{"compound": "FeRu3", "space_group": "Pm-3m", "method": "PBEsol", "N(E) within ~0.4 eV of EF [states/eV per atom]": 1.157, "degree of spin polarisation around EF [%]": -11.78, "GH [GPa]": 181.5, "Young's modulus E in the Hill approximation [GPa]": 452.1, "max. Γ phonon freq. (computed cell) [cm⁻¹]": 183.0, "largest local spin magnetic moment μ_spin [Bohr magnetons]": 1.316}
{"compound": "ordered Ta0.5Nb0.5P", "space_group": "C2, #5", "method": "PBE", "mean P–neighbor distance (6 nearest neighbors) [angstrom]": 2.542}